Formula; Case; Theory; Remark; Arrhenius activation energy for molecular desorption (250 °C) [eV]; log10 k_des (k_des in s⁻¹) for desorption of the intact molecule at 150 °C; log10 k_des (k_des in s⁻¹) for desorption of the intact molecule at 250 °C; log10 k_des (k_des in s⁻¹) for desorption of the intact molecule at 350 °C; log10 k_des (k_des in s⁻¹) for desorption of the intact molecule at 450 °C
methylated amorphous SiO2 as a model for SiOCH, with 2.8 Si–CH3 nm⁻² and 1.4 OH nm⁻²; GeCl4 adsorbed, 1.45 nm² cell; transition-state theory on optB88-vdW//r2SCAN+rVV10; "not checked against measurements; one patch of a glass that a learned potential made; the slab may have a lower form"; 0.51; 9.7; 10.9; 11.7; 12.2